First-principles data

formula  symmetry  case  method  remark  result
cubic diamond (carbon)  -  magnesium–tin defect pair (Mg_C–Sn_C), charge +1, spin 1/2, about Cs symmetry, nucleus: Sn with 6 C at 1.97 to 2.31 Å and 1 Mg at 2.26 Å, part of the defect, 1.99 Å from the atom with the most spin  r2SCAN on HSE06 geometries  -  net spin on the atom (in its Voronoi cell) 0.009 electrons
monoclinic HfO2  P21/c  Sc on Hf's site next to interstitial Cu, net spin 1 μB at charge +1 and 0 μB at charge 0  HISS  the host also self-traps holes; such values missed their lab check  emission width at 0 K (hole capture at charge 0) 0.51 eV
pristine (110) face of RuAl  -  ordered monolayer of the carboxylic acid C7HF5O2 (R-COOH → RCOO* + ½ H2, R = pentafluorophenyl)  r2SCAN+rVV10 on rev-vdW-DF2 geometries  this kind of calculation missed its lab check; r2SCAN+rVV10's magnetism here may be an artefact  packing density with the lowest energy per molecule (out of 2.66, 3.19 and 3.99) 3.99 molecules/nm²
wurtzite Al₀.₈₆B₀.₁₄N(0001) capacitor with Ti(0001) electrodes under short-circuit boundary conditions  -  single-domain film 8 cation planes thick, less abundant cation ordered in zigzag chains, hexagonal close-packed titanium strained to match the film  PBEsol on r2SCAN+rVV10 geometries  the same calculation in r2SCAN+rVV10 missed its lab check; an electrode reconstructed; an interface reacted; includes any change in the interface's bonding  change in the electron barrier on polarization switching (pointing away from the electrode minus toward it) -0.02 eV
decomposition of surface-bound SiBrI₃ to surface-bound SiBrI₂ and I on Si-terminated ZrSi₂(021) (c < a < b)  -  -  RPBE//rev-vdW-DF2  no saddle, as the path falls straight to the products; the top lies below the separated reactants or products  energy of the proposed path's top relative to the gas-phase reactant 0.23 eV
bare β-Si₃N₄(101̄0) after 2 N → 3 O substitution at 3.0 nm⁻²  -  recoil ejection of SiO from the surface, Si at z_top − 1.04 Å (z_top = highest atom), SiO kicked as one unit along the outward normal with its shared ligands, bonded to the surface via 1 Si-N, 2 Si-O and 1 O-Si, A = 1.32 nm², T = 0 K  r2SCAN  -  mean Bader charge of the N bonded to it (before the kick) -2.28 e; mean Bader charge of the O bonded to it (before the kick) -1.59 e; mean Bader charge of the Si bonded to it (before the kick) 3.15 e
SiO₂(101) (α-cristobalite, single SiOH: 4.9 nm⁻²)  -  C atom (bonded to H, O and 2 C; one of 4 alike) of intact adsorbed Zr(OiPr)4, surface coverage 0.61 nm⁻²  r2SCAN ΔSCF on r2SCAN+rVV10 geometries  not checked against measurements; at best metastable, as a reacted form is lower  core-level C 1s binding-energy shift (relative to C bonded to H, O and 2 C in gaseous Zr(OiPr)4) -0.36 eV; initial-state part of the C 1s shift (relative to C bonded to H, O and 2 C in gaseous Zr(OiPr)4) 0.30 eV; final-state (screening) part of the C 1s shift (relative to C bonded to H, O and 2 C in gaseous Zr(OiPr)4) -0.66 eV
cubic dysprosium oxide  -  vanadium at the dysprosium position, 24d site, 6-fold O coordination, mean distance 2.28 Å  HSE06  this method missed its lab check on levels  emission width at 300 K (electron capture at charge +1) 0.79 eV
free-standing α-PbO₂-type (Pbcn) GeO₂(100) slab with 12 cation layers  -  indices defined for lattice constants 4.3, 5.3, 4.8 Å, nothing adsorbed  r2SCAN+rVV10  not checked against measurements; the k-mesh can miss a band edge  electron affinity (from the bulk band edge, mean of both faces) 6.46 eV
α-alumina  -  lanthanum–copper defect pair (La_Al–Cuᵢ), charge 0, spin 1/2, about C1 symmetry, nucleus: O with 4 Al at 1.85 to 1.99 Å, 2.4 Å from the atom with the most spin  PBEsol on HSE06 geometries  this charge is never the stable one  isotropic ¹⁷O hyperfine coupling a -68.1 MHz; axial ¹⁷O hyperfine coupling b (A∥ = a + 2b) -7.45 MHz; quadrupole coupling eQVzz/h of ¹⁷O 2.08 MHz; net spin on the atom (in its Voronoi cell) 0.055 electrons
clean Si0.5Ge0.5(001)-2×1, strained to the lattice of Si (−2.0%)  -  reaction BH3(g) → BH2* + H* (dissociative adsorption; BH2 goes to the Ge atom and H to the Si atom) at the two atoms of one dimer (bare Si and bare Ge), 2.36 nm² cell  HSE06-D3(BJ)//r2SCAN+rVV10  not checked against measurements; one random arrangement of the alloy  adsorption energy before reaction (negative if bound) -1.74 eV
ruthenium monosilicide (RuSi)  Pm3̄m  nickel at the ruthenium position, element-rich limits at μi = μi(pure element) or where a vacancy formation energy reaches zero, other compounds neglected  optB86b-vdW on r2SCAN geometries  not checked against measurements  solution energy (Ru-rich, Ni from bulk Ni) 0.78 eV; solution energy (Si-rich, Ni from bulk Ni) 0.18 eV